Calculated properties

compound	symmetry	system	method	remark	electron band mass [mₑ]	observed
MgCoSn2O6	R3	-	r2SCAN+rVV10	-	0.29	-
Cs2LiAlH6	Fm-3m	on the lattice of Rb2LiAlH6	TASK	-	0.48	-
Rb2InBiBr6	Fm-3m	-	r²SCAN	-	0.14	-
GaBN2	P3m1	-1% biaxial strain in the (0001) plane	WC	-	0.39	-
C2N4O4S3	C2/c	-	rVV10	-	2.88	-
wurtzite ZnTe	-	+1% uniaxial strain along [11-20]	LDA	-	0.08	unstrained ZnTe (F-43m): electron mass = 0.124 m_e (conduction band edge)
SnTeS4	P-1	+0.5% biaxial strain in the (100) plane	r2SCAN+D3(BJ)	-	0.58	-
GeF4	C2/c	+3% biaxial strain in the (010) plane, other dimensions held	rVV10	-	0.74	-
NaGaSTe	Ima2	at 4.5 GPa	LAK	-	0.33	-
C6H18BGaO	P21/c	at 2 GPa	rVV10	-	0.91	-
YOBr	P4/nmm	on the lattice of SbOBr	optB88-vdW	-	0.70	-
CsLiTeBr4Cl2	C2	at 4 GPa	TASK	-	1.17	-
TaNbN2	Imm2	-1% biaxial strain in the (001) plane	LDA	-	0.43	-
V2O5	I4/mmm	-	GGA-PBEsol	doubtful: the gap is so narrow that the bands may be inverted	0.79	-
Ba3SrGe2O6	P-3m1	+2% biaxial strain in the (10-10) plane, other dimensions held	GGA-PBEsol	doubtful	0.74	-
C5H3Cl2HgI2As	C2/c	-	LDA	doubtful	1.11	-
InGa2Al2P5	C2221	-	TM	-	0.35	-
thortveitite (Sc2Si2O7)	C2/m	at 5 GPa	HSE	-	1.73	-
HgAs2	Pna21	-	GGA-PBEsol	-	0.09	-
NiO	R-3m	-	r²SCAN	-	1.06	-
SrGeF6	Fm-3m	-	PBEsol+D3(BJ)-ATM	-	0.66	-
Li4CdN2	C2/m	+2.4% biaxial strain in the (0001) plane, other dimensions held	r2SCAN+D4	doubtful	0.62	-
Mg2SnCdSe4	C2/m	-	r²SCAN	-	0.28	-
CuC2N3	Cmcm	-1% uniaxial strain along [001]	HSE06+D3	-	0.46	-